SiMe3(NEt2) adsorbed on Si(100)-(2×1), with one OH and one H on each dimer, and every OH on the same side of the row (molecular adsorption, coverage 0.85 nm⁻²) was studied in ωB97M-V//r²SCAN+rVV10 (remark: not checked against measurements), where its electronic adsorption energy ΔE_ads, exothermic negative equals -0.86 eV.
Within optB88-vdW//rev-vdW-DF2, atomic I adsorbed on Al/Sc-terminated Al3Sc(111) (remark: the same calculation in rev-vdW-DF2 missed its lab check) is found to have an adsorbate binding energy (negative = attractive) of -3.06 eV and a formation energy relative to HI(g) and H2(g) of -1.98 eV.
Within HSE06-D3//r²SCAN+rVV10, SiCl4/m-ZrO2(-111) (clean surface) (molecular adsorption, coverage 0.75 nm⁻²) (remark: not checked against measurements; at best metastable, as a reacted form is lower in r2SCAN+rVV10) is found to have an electronic adsorption energy ΔE_ads, exothermic negative of -2.04 eV.
Within HSE06-D3//r²SCAN+rVV10, InMe3 adsorbed on hydroxylated monoclinic HfO2(-111), with 2.3 terminal OH, 2.3 bridging OH and 2.3 H2O per nm² (coverage 0.76 per nm², intact) (remark: not checked against measurements; a bond of the surface opens) is found to have an electronic adsorption energy ΔE_ads, exothermic negative of -1.16 eV.
adsorbed HfCl4 on hydroxylated hexagonal-phase La2O3(0001) with a hydroxyl density of 10.0 OH nm⁻² (molecular adsorption, coverage 0.83 nm⁻²) was studied in HSE06-D3//r²SCAN+rVV10 (remark: not checked against measurements; one of several forms of this termination; the surface is metastable, as it has a lower form; a bond of the surface opens), where its electronic adsorption energy ΔE_ads, exothermic negative equals -4.26 eV.
C2H4 on dehydrated amorphous SiO2 with strained, exposed Si and 1.4 free OH/nm² (molecular adsorption, coverage 0.69 nm⁻²) was studied in HSE06-D3//r²SCAN+rVV10 (remark: the same calculation in r2SCAN+rVV10 missed its lab check; one small patch, and a learned potential made the glass; the surface is metastable, as it has a lower form; at best metastable, as a reacted form is lower in r2SCAN+rVV10), where its electronic adsorption energy ΔE_ads, exothermic negative equals -0.47 eV.
Zr(NEtMe)4 adsorbed on β-Si3N4(0001) with 6.0 F and 6.0 NH per nm² (molecular adsorption, coverage 0.67 nm⁻²) was studied in HSE06-D3//r²SCAN+rVV10 (remark: not checked against measurements), where its electronic adsorption energy ΔE_ads, exothermic negative equals -0.84 eV.
Within HSE06-D3//r²SCAN+rVV10, atomic H adsorbed on GaN(0001), with three Cl for every four top Ga atoms (coverage 0.95 per nm²) (remark: not checked against measurements; the slab has an unscreened polarization field; a bond of the surface opens) is found to have an electronic adsorption energy ΔE_ads, exothermic negative of -0.82 eV and an adsorption energy using one-half the total energy of free H2 as the zero of 1.45 eV.